Simulation summary

crystal  symmetry  case  functional  energy difference ΔE with respect to the unstrained lattice [meV per atom]  stress in shear [GPa]
CdZnO2  P-4m2, tetragonal  under +3% shear between [110] and [001]  DFT (LDA)  1.366  1.117